CCSD(T)//ωB97X-D3(BJ) predicts that the homogeneous gas-phase protolytic reaction between HfCl₄ and N₂H₄ producing Hf(NH₂NH)Cl₃ and HCl (remark: the same calculation in ωB97M-V missed its lab check on activation energies; the saddle lies below the separated products; its basis overbinds saddles with such heavy atoms, so the barrier is probably too low) has an activation enthalpy at 298 K relative to the separated reactants on the singlet surface of 8.9 kJ/mol.
PBE0-D3(BJ)//ωB97X-D3(BJ) gives the formation of ScBr₂ and SiH₃Br from ScBr₃ and SiH₃ via gas-phase abstraction (remark: the same calculation in ωB97M-V missed its lab check on activation energies; the saddle lies below the separated products) an enthalpy of activation at 298 K (doublet pathway, from separated reactants) of -40.4 kJ/mol.